Calculated properties

Task: estimate the HSE06 result for carlfriesite (CaTe3O8).
Answer: calculated band gap 3.9 eV

Q: What does r2SCAN give for the (210) face of plutonium monosilicide (Pnma, orthorhombic)?
A: The work function is 3.5 eV.

Task: estimate the r2SCAN+U result for Lu2V2O7 (P-1, triclinic).
Answer: calculated least direct gap 0.79 eV and calculated band gap with spin-orbit coupling 0.70 eV

Q: What does HSE06 give for ZnMnS2 (P3m1, trigonal)?
A: The calculated least direct gap is 3.36 eV.

Task: estimate the r2SCAN+U result for Cs2V5O13 (I4mm, tetragonal).
Answer: energy of a vacancy of O in a face 2.09 eV

Q: What does r2SCAN+rVV10 give for the (010) surface of TiSe5 (Cmcm)?
A: The surface energy is 0.1 J/m².

Task: estimate the r2SCAN+rVV10 result for Ca3Zn3Te2O12 (Ia-3d, cubic).
Answer: shear modulus 62 GPa and Young's modulus 160 GPa

Task: estimate the BEEF-vdW, on RPBE's structures result for the (10-11) surface of AlB2-type YB2 (P6/mmm).
Answer: adsorption energy of O by BEEF-vdW -2.78 eV

Q: What does r2SCAN+rVV10 give for CdZr(AsO4)2 (C2/m, monoclinic)?
A: The volume is 14 Å³ per atom.

Q: What does r2SCAN give for the (21-30) surface of Zr7Co3 (P63mc) (no spin)?
A: The surface energy is 1.8 J/m².

Q: What does HSE06 give for Ca5MnO6 (C2/m, monoclinic)?
A: The largest atomic moment is 4.37 μB, the magnetisation is 0.00 T and the lead of parallel spins over the best other order is -5 meV per magnetic atom.

Task: estimate the r2SCAN+rVV10 result for Bi2GeSe4 (R3m, rhombohedral).
Answer: formation energy -0.3 eV per atom

Q: What does r2SCAN give for the (111) face of PdHf14ZrO32 (P1, triclinic) (remark: may be polar)?
A: The surface energy is 1.3 J/m².

Q: What does r2SCAN+rVV10 give for Cu2MgSiTe4 (I-42m, tetragonal)?
A: The volume is 27 Å³ per atom.

Task: estimate the r2SCAN result for Zr5In2C3 (R-3m, rhombohedral).
Answer: shear modulus 98 GPa and Young's modulus 238 GPa

Q: What does r2SCAN give for YCoC2 (Amm2, orthorhombic)?
A: The bulk modulus is 179 GPa.